Calculated properties

Crystal, Symmetry, Functional, Heat of formation [eV/atom]
SnSi₂Ge₃, "C222, No. 21", revPBE, 0.1